First-principles data

| Crystal | Space group | Case | Theory | Remark | Result |
|---|---|---|---|---|---|
| amorphous SiO2 with 4.1 OH per nm² | - | (cyclopentadienyl)tris(dimethylamido)hafnium adsorbed on a full inhibitor layer of butanoic acid (bound by nPrCOOH + OH* → C4H7O2* + H2O; 3.4 per nm²), less one molecule per cell,, 1.45 nm² cell | optB88-vdW//r2SCAN+rVV10 | not checked against measurements; one patch of a glass that a learned potential made; the slab has a lower form | E_ads of the molecule (negative = bound) -1.55 eV |
| substitutional Ru impurity at a lattice site 4.6 Å beneath the (100) surface of W | - | - | BEEF-vdW on rescaled rev-vdW-DF2 geometries | the same calculation in rev-vdW-DF2 missed its lab check on pure metals | substitution energy of Ru for W relative to bulk Ru and bulk W 0.57 eV |
| amorphous HfO2 with 6.7 OH/nm² | - | reaction O-H* + Ru(tmm)(CO)3 → O-Ru(CO)3(tmm·H)* (Ru(tmm)(CO)3 = tricarbonyl(trimethylenemethane)ruthenium) at a full inhibitor layer of acetylacetone (enol) (bound by Hacac + OH* → C5H7O2* + H2O; 3.3 per nm²), less one molecule per cell,, 1.19 nm² cell, gas at 10 Pa | transition-state theory on ωB97M-V//r2SCAN+rVV10 | not checked against measurements; a higher saddle may lie on the way; an unconfirmed saddle; one patch of a glass that a learned potential made; the product can fall back, so it assumes a further step that takes 1 s; with estimated vibrations | log10 of the net turnover frequency in s⁻¹ at 150 °C, neglecting competing reactions -23.8; log10 of the net turnover frequency in s⁻¹ at 250 °C, neglecting competing reactions -22.0; log10 of the net turnover frequency in s⁻¹ at 350 °C, neglecting competing reactions -20.8 |
| amorphous HfO2/amorphous InGaZnO4 heterostructure | - | In atom (bonded to 5 O at 2.06 to 2.24 Å; 2.6 Å from the defect's centre; 4.1 Å into the amorphous InGaZnO4 from the interface) at an O vacancy (charge +2; 6.5 Å into the amorphous InGaZnO4 from the interface) in a stack | r2SCAN ΔSCF on HSE06 geometries | atoms' shifts narrowly missed their lab check; one small model of the interface | In 3d CLS vs. mean BE inside defect-free a-InGaZnO4 0.60 eV |
| clean (110) surface of molybdenum | - | reaction Ru(tmm)(CO)3 → C7H5O3Ru* + H* (by C-H scission; Ru(tmm)(CO)3 = tricarbonyl(trimethylenemethane)ruthenium), 1.12 nm² cell, gas at 10 Pa | transition-state theory on optB88-vdW//r2SCAN+rVV10 | r2SCAN+rVV10 missed its lab check on sticking probabilities; with estimated vibrations | base-10 logarithm of the reverse rate coefficient in s⁻¹ at 250 °C 5.3; base-10 logarithm of the reactive sticking coefficient, 250 °C 0.0 |
| Si | - | gold-hydrogen pair (Au_Si–H_i), charge 0, spin 1, about Cs symmetry, nucleus: Si with 1 H at 1.69 Å, 3 Si at 2.33 to 2.35 Å and 1 Au at 2.55 Å, 2.55 Å from the atom with the most spin | HSE06 | the ground state is unsure | spin density integrated over the atom's Voronoi cell 0.097 electrons; l = 0 projected spin population in the atom's PAW sphere 0.001 electrons; local p-channel spin population (PAW-sphere projection) 0.039 electrons; d contribution to the site's PAW-sphere spin magnetisation 0.004 electrons |
| amorphous Al2O3 with 7.2 OH/nm² | - | reaction O-H* + Ru(EtCp)2 → O-Ru(EtCp)* + EtCpH (Ru(EtCp)2 = bis(ethylcyclopentadienyl)ruthenium) at a full inhibitor layer of acetic acid (bound by AcOH + OH* → C2H3O2* + H2O; 5.4 per nm²), 1.11 nm² cell | rev-vdW-DF2//r2SCAN+rVV10 | not checked against measurements; crowded by its periodic images; from a constrained structure, not a true saddle; one patch of a glass that a learned potential made; the reference layer relaxed to a lower form; the slab has a lower form | energy barrier with respect to the adsorbed state 6.20 eV |
| pristine C54 TiSi2(001) | - | surface Ti atom (bonded to H and 8 Si, and to Si of the adsorbate; 0.1 Å below the adsorbate-free surface's top heavy atom; one of 2 alike) beside reacted Si2H6 (split into 2 × SiH3 (on Si and Ti)), coverage 0.64 per nm² | r2SCAN on r2SCAN+rVV10 geometries | the thin slab distorts; the surface is metastable, as it has a lower form; other products may be lower | Q_Bader of Ti (ground state) 1.22 e; Bader charge of Ti with the core hole (hole charge included) 0.81 e; initial-state ΔBE(Ti 2p3/2) range across like atoms (max − min) 0.32 eV |
| surface-bound atomic oxygen on rhodium (100) | - | the most weakly bound atom of an adsorbed layer of 10.4 O atoms/nm² (6 per cell), with the others left on the surface, most stable site | rev-vdW-DF2 | the layer reconstructs the surface, and other reconstructions may be lower | h_O above the clean-surface top atomic plane 1.40 Å; nearest-neighbor O–Rh distance 2.00 Å; distance from O to its nearest O neighbor in the adlayer 2.83 Å; q_Bader(O) -0.68 e |
| gas-phase dissociative electron attachment e⁻ + MoO2Cl(NMe2) → MoO2Cl + NMe2⁻ | - | - | r2SCAN-D4//ωB97X-D3(BJ) | not checked against measurements | thermochemical threshold at 0 K 3.23 eV |
| AlSb | F-43m | intrinsic SF on (111), under 2% compressive biaxial strain in the plane | HSE06 on r2SCAN geometries | not checked against measurements | planar fault energy 18.1 mJ/m² |
| a-WO3 surface (4.1 OH nm⁻²) representing the native oxide of tungsten | - | HfI4 adsorbed, 1.46 nm² cell | r2SCAN+rVV10 | one patch of a glass that a learned potential made | closest approach of the molecule's Hf to any surface O atom 2.08 Å; largest Hf-I bond stretch on adsorption 6 %; Bader net charge of the adsorbate 0.10 e |
| the gas-phase ion-pair formation e⁻ + Y(MeCp)3 → Y(MeCp)2⁺ + MeCp⁻ + e⁻ | - | - | B2GP-PLYP-D3(BJ)//ωB97X-D3(BJ) | not checked against measurements | thermochemical threshold at 0 K 7.13 eV |
| tetragonal (P42/nmc) Hf0.5Zr0.5O2 doped with 9.38 at.% Ce (cation basis) | - | stress-free, one quasi-random Zr15Hf14Ce3O64 cell | r2SCAN+rVV10 | not checked against measurements | calculated band gap (counting any defect levels) 2.62 eV |
| RuAl | Pm-3m | V_Ru-V_Al divacancy | RPBE | the same calculation in r2SCAN missed its lab check on diffusion in compounds; its lowest form is 2 × Ru vacancy plus Ru on Al's site; uses lower magnetic states in which it wasn't relaxed | effective formation energy at 300 °C and exact stoichiometry 3.48 eV |
| the gas-phase dissociative ionization e⁻ + Me2SO2 → CH3SO2CH2⁺ (rearranged) + H + 2 e⁻ | - | parent molecule: dimethyl sulfone | B2GP-PLYP-D3(BJ)//ωB97X-D3(BJ) | not checked against measurements | thermochemical threshold at 0 K 11.84 eV |